Computed values

Ni₂CuBi₄ [No. 11], substitutional Li impurity at the Cu site (Li_Cu), substituted fraction x = 1/4 | r2SCAN (remark: doubtful: the cells may differ in a second way, such as a distortion that only some of them made, so their differences needn't come from the stated change) | density of states within about 0.4 eV of the Fermi level 0.369 states/eV per atom
V3Cr [P4/mmm], Fe substituting for Cr, 1 in 8 | vdW-DF-cx | density of states within about 0.4 eV of the Fermi level 1.317 states/eV per atom